Crystal, Space group, Case, Method, Result
Li6Ba2Mg, C2/m, (40-1) surface, r²SCAN+rVV10, specific surface energy 0.50 J m⁻²
ZrSnTe4, "Cmc21, No. 36", -, r2SCAN, bulk elastic modulus 18 GPa